When tetragonal ScCuSe₂ [I4̄2d, No. 122] is calculated with PET-OMat-S (machine-learned potential), the ΔEf is -0.97 eV per atom.
We ran PBEsol on trigonal Al₃Ga₂InP₆ [P3m1, No. 156] and found that its lowest zone-center optical phonon frequency (negative if imaginary) is 41.99 1/cm.
When Ti5Pd [Cmmm] (+2% uniaxial strain along [100]) is calculated with MACE-MPA-0 (machine-learned potential) (remark: without LO-TO splitting), the highest phonon wavenumber at q = 0 (without LO–TO splitting) is 208 1/cm.
We ran PBEsol+U on tetragonal Cr₂La₂O₃Te₂ [I4/mmm, No. 139] (remark: not the ground state) and found that its magnetic moment per atom is 0.89 Bohr magnetons per atom.